First-principles data

r2SCAN gives K interstitial in a-Al3O3N (E_F = (E_VBM + E_CBM)/2) (remark: not checked against measurements; a learned potential made the glass) a most stable charge state of 1 e. LC-ωPBE-D3(BJ)/SMD//B3LYP-D4 gives the aqueous cleavage of the Si-Si bond of Si(SiH3)2(OH)-SiH3 (a cluster model of silicon) by HF2⁻ (3 further explicit waters, etchant at 1 mol/L, associative path) (remark: this method missed its lab check) a Gibbs energy of the reactant complex relative to the separated reactants (25 °C) of 20.3 kJ/mol, a Gibbs energy of the first transition state relative to the separated reactants (Si-F forms, 25 °C) of 61.2 kJ/mol, a Gibbs energy of the first intermediate relative to the separated reactants (adduct, 25 °C) of 45.9 kJ/mol, a Gibbs energy of the second intermediate relative to the separated reactants (with the bond broken and a new group on the center, 25 °C) of 82.4 kJ/mol, a Gibbs energy of the third transition state relative to the separated reactants (2 H transfers, 25 °C) of 85.2 kJ/mol and a Gibbs energy of the product complex relative to the separated reactants (25 °C) of -71.1 kJ/mol. LAK on r²SCAN geometries predicts that an O atom (bonded to 4 Zn; 3.64 Å from the defect) at an O vacancy holding one H (charge +1; as H on metal; the missing O was bonded to 1 Ga and 2 Zn; nearest metals Zn at 1.9 Å, Ga at 1.9 Å, Zn at 2.3 Å, Zn at 3.5 Å and In at 3.6 Å) in amorphous In-Ga-Zn-O (In:Ga:Zn = 1:1:4) (remark: such values missed their lab check; a learned potential made the glass; the sign means little, as η is near 1) has a quadrupole coupling C_Q of ¹⁷O of -2.06 MHz. RPBE gives Mo_5 cluster adsorbed on Cu(111) (no reaction with the surface) (remark: the same calculation in r2SCAN+rVV10 missed its lab check) an energy of the heaped or upright form less the flat-lying form of 0.15 eV. r2SCAN predicts that interstitial H near the interface of Al2O3 on As-terminated In0.5Ga0.5As(001) (1.2 Å into the In0.5Ga0.5As from interface 2, the lower As-terminated (001) face of In0.5Ga0.5As against Al2O3, bonded to 1 As at charge +1, bonded to 1 As at charge -1) (remark: one site in one model; one charge is only metastable; the same calculation in HSE06 missed its lab check) has a transition level above valence band of In0.5Ga0.5As (+1/0) of 1.85 eV. RPBE//rev-vdW-DF2 predicts that RuO4* → RuO3* + O* on Ru(10-11) (remark: this method puts whole depositions too far uphill) has a reaction energy (each species adsorbed separately) of -0.39 eV. transition-state theory on HSE06-D3(BJ)//r²SCAN+rVV10 predicts that the reaction MoCl4* + H2 → MoHCl3* + HCl on AlN(0001), with NH2 on three in four of the top Al atoms and NH3 on the rest, carrying the product of N-H* + MoCl5 → N-MoCl4* + HCl (1.00 nm² cell, gas at 10 Pa) (remark: not checked against measurements; the polar slab has an unscreened field; the precursor's own reaction is doubtful) has a Arrhenius activation energy of the reaction from the adsorbed state (250 °C) of 1.29 eV, a log10 of the rate constant of the reaction from the adsorbed state in s⁻¹ (250 °C) of -2.3, a log10 of the reverse rate constant in s⁻¹ (250 °C) of 5.1, a Arrhenius activation energy of desorption of the gaseous product (250 °C) of 0.36 eV, a log10 of the rate constant of desorption of the gaseous product in s⁻¹ (250 °C) of 11.6 and a log10 of the reaction probability per collision (250 °C) of -15.1. scalar-relativistic r²SCAN predicts that an isolated neutral C–Mn atom pair (lowest-lying state found, rV(r)/(Z_1Z_2) in atomic units) (remark: not checked against measurements) has a screening function (1.4 Å apart) of -0.00188. r²SCAN+rVV10//rev-vdW-DF2 gives the (10-10) facet of Pd2Si in P-62m (outer planes as cut: Si/Pd/Pd2Si/Pd at depths of 0.0/0.4/1.9/3.4 Å) (remark: not checked against measurements) a work function of 4.68 eV. In the lab, Pd2Si (P-62m) shows a work function of 5.1 eV (approximate mid-value of reported values). rev-vdW-DF2 predicts that BC/Al3Sc(111) with mixed Al/Sc termination has a work function change on adsorption (one adsorbate per 1.16 nm²) of -0.02 eV and a highest harmonic wavenumber of the adsorbate of 1265 cm-1. r²SCAN ΔSCF on r²SCAN+rVV10 geometries gives a surface O atom (bonded to 3 Al, and to Ga of the adsorbate; 0.1 Å above the adsorbate-free surface's top heavy atom; one of 2 alike) beside reacted GaEt3 (split into C4H10Ga (on Al and O) and C2H5 (on Al)) on bare, unpassivated (0001) surface of the α polymorph of Al2O3 (adsorbed at an areal density of 0.73/nm²) (remark: its lab check passed, but had no case like this; other products may be lower) a core-level O 1s binding energy (from the vacuum level of the adsorbate-free surface, calibrated to one measured line) of 536.07 eV, a core-level O 1s binding-energy shift (relative to the substrate's own line) of 0.73 eV, an initial-state part of the O 1s shift (relative to the substrate's own line) of 0.93 eV and a final-state (screening) part of the O 1s shift (relative to the substrate's own line) of -0.20 eV. optB88-vdW//rev-vdW-DF2 predicts that cyclo[C(C)CCHCHCH] adsorbed on Rh(211) (remark: the same calculation in rev-vdW-DF2 missed its lab check) has a formation energy (against CH4(g) and H2(g)) of 6.22 eV. r2SCAN gives an interstitial O2 molecule in amorphous In-Zn oxide (In:Zn = 2:1) (at a site beside a void where it rests at charge 0 as a triplet O2 molecule, with O bonded to no metal, and O bonded to no metal) (remark: a learned potential made the glass; not checked against measurements, and a related check on crystals missed; one site in one model) an effective correlation energy U of 0.28 eV. LAK ΔSCF on r²SCAN geometries predicts that an In atom (neighbours O at 2.00, 2.09, 2.15, 2.17 and 2.20 Å; nearest metal Ga at 2.82 Å) in amorphous In-Ga-Zn oxide (In:Ga:Zn = 3:2:1) (defect-free, quenched sample 1) (remark: not checked against measurements; a learned potential made the glass) has a core-level In 3d binding-energy shift (relative to its element's mean in the defect-free film) of 0.09 eV. LDA predicts that a (110) superlattice composed of the perovskites SrTiO3 and CaHfO3 (1 and 1 cation planes in turn, stress-free, space group Ccc2, pseudocubic axes a ≤ b, single domain at 0 K and fixed strain) (remark: the same calculation in r2SCAN+rVV10 missed its lab check; the cell is polar, so this may be a frozen ferroelectric's response; omits the quantum motion that keeps real SrTiO3 non-polar) has a permittivity between fields of ±1 MV/cm (normal to the layers) of 44.2, a polarization induced by 1 MV/cm (normal to the layers) of 3.82 μC/cm² and an energy density stored at 1 MV/cm (normal to the layers) of 1.90 J/cm³. r2SCAN gives Al on C's site next to interstitial H in C in Fd-3m (charge 0, Cs symmetry) a bond length H-C (at the defect) of 1.099 Å and a net spin moment of 0 μB. a collision-limit estimate on CCSD(T)//PBE0-D3(BJ) predicts that the gas-phase reaction AsMe2(SiH3) → AsMe2 + SiH3 (remark: not checked against measurements) has a log10 of an upper bound on the high-pressure rate constant in s⁻¹ (200 °C) of -10.9, a log10 of an upper bound on the high-pressure rate constant in s⁻¹ (300 °C) of -5.8 and a log10 of an upper bound on the high-pressure rate constant in s⁻¹ (400 °C) of -2.3. PBE0-D3(BJ)/SMD//B3LYP-D4 with no outer waters predicts that the equilibrium [CoCl2(H2O)4](aq) + Cl⁻(aq) ⇌ [CoCl3(H2O)3]⁻(aq) + H2O (remark: the same calculation in ωB97M-V/SMD missed its lab check; the method's mean absolute error on like measurements is 8.8 log units) has a log10 of the binding constant at 25 °C of 4.8. r²SCAN+rVV10 predicts that HNMe2 adsorbed on bare CoSi2(111), ending in a Si-Co-Si trilayer (non-dissociative adsorption, θ = 0.91 nm⁻²) has a net Bader charge on the adsorbate of -0.02 e and a work function change on adsorption of -1.29 eV. LAK predicts that H4Li4Rh in I4/m (relaxed using the r2SCAN functional) has a product ρλ of resistivity and mean free path (constant mean free path, along a) of 26.5 ×10⁻¹⁶ Ω m², a product ρλ of resistivity and mean free path (constant mean free path, along c) of 14.6 ×10⁻¹⁶ Ω m² and a product ρλ of resistivity and mean free path (constant mean free path, from the conductivity's mean over directions) of 20.9 ×10⁻¹⁶ Ω m². RPBE//rev-vdW-DF2 predicts that CH3NH* -> CH2NH* + H* on PtSi(011) with Si termination, in the b < a < c setting has an activation barrier from the adsorbed reactant of 0.93 eV. r2SCAN predicts that the F_O-Mg_In associate in bixbyite In2O3 (charge 0, on the In site with 6 O at 2.18 Å, atom: O with 1 Mg at 2.06 Å and 3 In at 2.11 to 2.21 Å, 2.1 Å from the defect) has a Bader charge of O (ground state) of -1.34 e and a change in the Bader charge of O (from the perfect crystal) of -0.05 e. PBE0-D4//rev-vdW-DF2 gives the sublimation Al2(NEt2)2H4(s) → Al2(NEt2)2H4(g) (molecular solid, space group: P21/c, formula units per primitive cell: 2) (remark: the same calculation in rev-vdW-DF2 missed its lab check on differences between like compounds) a static sublimation energy (no vibrations) of 84.1 kJ/mol, a sublimation enthalpy at 298 K of 80.2 kJ/mol and a D4 dispersion part of the static sublimation energy of 82.9 kJ/mol. r²SCAN on HSE06 geometries predicts that the O_N-V_N associate in beta-N4Si3 in P6_3/m (charge +1, spin 1/2, on the N site with 3 Si at a mean 1.73 Å and the N site with 3 Si at a mean 1.74 Å, about Cs symmetry, nucleus: O with 2 Si at 1.68 Å, part of the defect, 2.38 Å from the atom with the most spin) (remark: this charge is never the stable one) has a quadrupole coupling eQVzz/h of ¹⁷O of 5.00 MHz and a net spin on the atom (in its Voronoi cell) of 0.037 electrons.